[r²SCAN+SOC] B₂BiHf₃ (No. 194), neutral Bi monovacancy (V_Bi), 36-atom cell, from the pure elements (remark: doubtful: it includes the strain energy of another functional's geometry): E_form = 1.80 eV
[r²SCAN+D3(BJ)] Ga₂SeTe (No. 62): V/N = 27.9 Å3/atom
[DFT (r2SCAN)] BaO₈Sr₃ (No. 25): E_form = -2.06 eV/atom
[DFT (r2SCAN)] CsCl-type CaPd, (110) surface, 9.8 Å film: calculated energy band gap = 0.00 eV
[DFT (PBEsol)] InMgPt (No. 107), (100) surface, 5.2 Å film: electronic DOS in a window of about ±0.2 eV centered on the Fermi energy = 0.420 states/eV per atom
[r²SCAN+rVV10] Se₃Sn₂ (No. 164), two-dimensional crystal, 1 layer (remark: doubtful): E_vac − EF = 5.07 eV
[DFT (r2SCAN)] CuO₄Ru, (010)-oriented film, about 9 Å thick ({100} on the underlying tetragonal axes), with N for the outermost O: calculated energy band gap = 0.00 eV
[hybrid DFT (HSE06)] Ir₃W₂Zn (No. 123), neutral interstitial N (Nᵢ), 24-atom cell, from the pure elements (remark: doubtful: it includes the strain energy of another functional's geometry): E_form = 0.93 eV
[r²SCAN+D3(BJ)] SeZn, Ag at the Zn position (Ag_Zn), 1 in 16: substitution energy E_sub = 2.23 eV
[hybrid DFT (HSE06)] Ra2Sn (Fm-3m), (111) surface, 14.7 Å film: calculated energy band gap = 0.22 eV
[r²SCAN+SOC] AuPt₂ (No. 164), (0001) surface, 13.9 Å film: E_vac − EF = 5.83 eV
[mBEEF] Al₃CuLa₂Zn₄ (No. 115) (remark: doubtful: it includes the strain energy of another functional's geometry): E_form = -0.41 eV/atom
[r²SCAN+SOC] Pd3In (Pm-3m), (311) surface, 7.2 Å film: electronic DOS in a window of about ±0.2 eV centered on the Fermi energy = 0.686 states/eV per atom
[PET-OMAD-S (machine-learned potential)] CaLa₂Pd₂ (No. 127): E_form = -0.67 eV/atom
[DFT (PBEsol)] AsFr₂Sb₂ (No. 69) (remark: doubtful: the gap is so narrow that the bands may be inverted): conduction-band effective mass = 0.51 mₑ
[PET-OMat-S+D3(BJ) (machine-learned potential)] Ruddlesden–Popper O₇Sr₃Ti₂ (No. 139), Bi at the Ti position (Bi_Ti), 1 in 8: substitution energy E_sub = 8.19 eV